DFT results

non-crystalline In–Ga–Zn oxide with [In]:[Ga]:[Zn] = 1:1:4, O atom (bonded to 2 Ga and 1 Zn; 1.82 Å from the defect) at interstitial H (charge -1; as a hydroxyl; nearest metals Ga at 2.4 Å, Ga at 2.6 Å, Ga at 2.6 Å, Zn at 2.7 Å and Zn at 2.8 Å) by LAK on r2SCAN geometries (remark: such values missed their lab check; a learned potential made the glass; it may ionize in a larger cell; metals trap two of the electrons, and in HSE06 such forms are almost never as stable as charge +1; includes a lasting rearrangement of the glass) → quadrupole coupling C_Q of ¹⁷O 4.32 MHz
non-crystalline In–Ga–Zn oxide with [In]:[Ga]:[Zn] = 1:2:1, O atom (bonded to 2 In and 1 Ga; 2.33 Å from the defect) at interstitial H (charge -1; as a hydroxyl; nearest metals Ga at 2.4 Å, Ga at 2.4 Å, In at 2.8 Å, Ga at 2.9 Å and Ga at 3.0 Å) by DFT-r2SCAN (remark: not checked against measurements; a learned potential made the glass; it may ionize in a larger cell; metals trap two of the electrons, and in HSE06 such forms are almost never as stable as charge +1; includes a lasting rearrangement of the glass; without the cell's charged background, about 0.2 eV higher per unit of positive charge; with the core hole its sign may differ) → initial-state O 1s binding-energy shift (relative to its element's mean in the defect-free film) -0.43 eV, initial-state O 1s binding-energy shift (relative to the same atom without the defect) -0.20 eV
wurtzite AlN, gallium on the aluminum site adjacent to lithium on the aluminum site (Ga_{Al}–Li_{Al}), charge 0, spin 1, about Cs symmetry, nucleus: Al with 4 N at 1.87 to 1.92 Å, 1.92 Å from the atom with the most spin by DFT-HSE06 → quadrupole coupling eQVzz/h of ²⁷Al 6.29 MHz, field-gradient asymmetry η 0.35, net spin on the atom (in its Voronoi cell) 0.000 electrons, net s spin on the atom (in its PAW sphere) -0.003 electrons, net p spin on the atom (in its PAW sphere) -0.005 electrons, net d spin on the atom (in its PAW sphere) 0.004 electrons
unsupported (112) nanosheet comprising 8 cationic layers of t-HfO2 (P42/nmc), indexed in a 3.6 × 3.6 × 5.2 Å basis, double-sided NH3 adsorption, 1 per side per 36 Å² cell by one-shot HSE06 on r2SCAN+rVV10 orbitals and geometries (remark: not checked against measurements; the bare film is only metastable; it may have no barrier to the lower form; only metastable) → energy change from the bare film (per NH3 taken up, negative if favorable) -1.857 eV
monoclinic ZrO2 (P2_1/c), scandium on the zirconium site adjacent to silicon on the zirconium site (Sc_{Zr}–Si_{Zr}), charge -1, atom: Si with 4 O at 1.64 to 1.72 Å, part of the defect by HSE06 ΔSCF on r2SCAN geometries (remark: such values missed their lab check; the frozen core may make Si's shifts 10 to 20% too large) → core-level Si 2p binding-energy shift (relative to Si on Zr's site at charge 0) -0.35 eV
gas-phase reaction Ta(CF3)Cl4 → TaCl4 + CF3 by a collision-limit estimate on ωB97M(2)//PBE0-D3(BJ) (remark: not checked against measurements) → log10 of an upper bound on the high-pressure rate constant in s⁻¹ (300 °C) 0.5
Ga2O3 in the amorphous phase, Ga atom (neighbours O at 1.81, 1.85, 1.88 and 1.92 Å; nearest metal Ga at 2.99 Å; 1.99 Å from the defect) at an O vacancy (charge +2; the missing O was bonded to 3 Ga; nearest metals Ga at 2.0 Å, Ga at 2.2 Å, Ga at 2.6 Å, Ga at 3.1 Å and Ga at 3.4 Å) by HSE06 on r2SCAN geometries (remark: such values missed their lab check; a learned potential made the glass) → quadrupole coupling C_Q of ⁷¹Ga 17.9 MHz, field-gradient asymmetry η 0.60
reaction Ni(dmap)2* → Ni(dmap)* + dmap* on Al/Ni-terminated NiAl(110) precovered with 12.2 Al per nm², 1.64 nm² cell, dmap: 1-dimethylamino-2-propoxide by r2SCAN+rVV10//rev-vdW-DF2 (remark: the same calculation in rev-vdW-DF2 missed its lab check on clean surfaces' barriers; the clean surface was searched harder than the layer; the saddle is mainly another motion than the bond's breaking; DFT didn't follow the whole path; the clean surface's value is doubtful; further bonds break past the saddle; it binds differently on the clean surface) → energy of the transition state less that on the clean surface, both relative to the gas -1.26 eV